Calculated properties

NiBi2O6 (P42/mnm), (001) surface, 9.8 Å film by DFT (r2SCAN) => DOS near E$_F$ (about ±0.2 eV) 0.312 states/eV per atom, largest atomic spin magnetic moment 0.386 Bohr magnetons